First-principles data

r²SCAN+rVV10 predicts that TlGeF3 (R3m) has a density of 6.03 g/cm³, an energy above competing phases of 125 meV/atom and a cohesive energy of 3.93 eV/atom. PBEsol predicts that HfZrPd (P4/nmm) has a shear modulus of 56 GPa and a Young's modulus of 147 GPa. r2SCAN predicts that Sn2Hf4C3 (P-3m1) (spin-paired calculation) has a density of 11.37 g/cm³, a cohesive energy of 6.90 eV/atom and a states at Fermi level of 0.224 per eV per atom. r2SCAN predicts that neutral V_O in CaAs2O6 (P-31m) (O-rich regime) has a formation energy of 4.18 eV.